DFT results

| Crystal | Space group | System | Functional | Remark | Surface energy γ [J m⁻²] |
|---|---|---|---|---|---|
| Co3PtGa4 | P4/mmm | (301) surface | r²SCAN | - | 1.4 |
| U2Cr2C3 | C2/m | (001) surface | r²SCAN | - | 2.0 |
| tetragonal Al₄Ag₈La(001) surface | #139 | - | r²SCAN | - | 1.2 |
| Cs2BaW2O8 | R-3m | (01-15) surface | r²SCAN | - | 0.3 |
| monoclinic Al₂Sr₃P₄(100) surface | #15 | - | r2SCAN+rVV10 | - | 0.8 |
| cubic Rh₆Sc₂B(311) surface | #225 | - | r²SCAN | - | 2.5 |
| LiTaO3 | R-3c | (02-21) surface | r²SCAN | - | 1.3 |
| tetragonal BeCo₄Ti₂Si(103) surface | #141 | - | r²SCAN | - | 2.7 |
| hexagonal W₃Mg₂O₈(101̄0) surface | #186 | - | r²SCAN | - | 2.3 |
| cubic InIr₄Sc₃(110) surface | #229 | - | r²SCAN | - | 1.9 |
| monoclinic LuLa₃SrSi₃O₁₃(111) surface | #4 | - | r²SCAN | perhaps lowered by a distortion | 1.3 |
| monoclinic ZrIn₂Se₃(001) surface | #11 | - | r2SCAN+rVV10 | - | 0.3 |
| trigonal V₂CH(0001) surface | #156 | - | r²SCAN | - | 1.9 |
| tetragonal ZnNiErSi₂(110) surface | #129 | spin-restricted | r²SCAN | - | 1.5 |
| orthorhombic IrTe₃(103) surface | #58 | - | r2SCAN+rVV10 | - | 0.7 |
| CuAu2TaTe4 | P-42m | (111) surface | r²SCAN | - | 0.4 |
| NiAs-type SnAu(101̄1) surface | - | - | r²SCAN | - | 0.7 |
| TlNbI3Br2Cl | P1 | (100) surface | r2SCAN+rVV10 | perhaps lowered by a distortion | 0.2 |
| tetragonal Ni₂ThSi₂(111) surface | #129 | spin-restricted | r²SCAN | - | 1.8 |
| tetragonal Ga₈Cu₂Sr(116) surface | #139 | - | r²SCAN | - | 0.9 |
| cubic La₄GeSe₃(310) surface | #221 | - | r2SCAN+rVV10 | - | 1.0 |
| cubic RhNiY₂(111) surface | #225 | spin-restricted | GGA-PBEsol | - | 1.4 |
| monoclinic Sn₄GaInNa₂(001) surface | #4 | - | r2SCAN+rVV10 | - | 0.7 |
| rhombohedral SnCd₃Hg₃TlAs₃Se₁₂(112̄0) surface | #146 | - | r2SCAN+rVV10 | may be polar | 0.5 |
| hexagonal AlV₃Zr₂(0001) surface | #194 | - | r²SCAN | - | 2.0 |
| monoclinic Ti₂GaNi₄Li₅O₁₂(133̄) surface | #5 | - | r²SCAN | - | 0.9 |
| tetragonal Y₅GeTe₄(001) surface | #87 | - | r2SCAN+rVV10 | - | 0.6 |
| GaGeSiP | R3m | (01-12) surface | r²SCAN | may be polar | 1.2 |
| wurtz-stannite HgCu₂SiSe₄(230) surface | - | - | r²SCAN | - | 0.3 |
| tetragonal KCs₂SbF₆(100) surface | #87 | - | r2SCAN+rVV10 | - | 0.1 |
| orthorhombic NbP₄O₁₂(110) surface | #60 | - | r²SCAN | - | 0.1 |
| TlTe3 | Im-3m | (221) surface | r2SCAN+rVV10 | perhaps lowered by a distortion | 0.3 |